revPBE+D3(BJ) predicts that a nanosheet of Bi₆Se₂STe₆ (remark: doubtful: it includes the strain energy of another functional's geometry) has an alloy formation energy referenced to the corresponding Bi₂SeTe₂ and Bi₂STe₂ sheets of 2.282 meV per atom.
DFT-LDA predicts that a nanosheet of rhombohedral SbAsI₆ [R3] (2 layers thick) (remark: doubtful) has a CBM depth below vacuum of 3.96 eV.
revTPSS gives orthorhombic Ta₂AsP [Imm2] (remark: doubtful: the average over energy may be far from the value at the Fermi level itself, and can even change the other way) a density of states within about 0.4 eV of the Fermi energy of 0.198 states/eV per atom.
PET-OMAD-S+D3(BJ) (machine-learned potential) gives tetradymite-type Sb₂SeTe₂ a ΔEf of -0.18 eV atom⁻¹.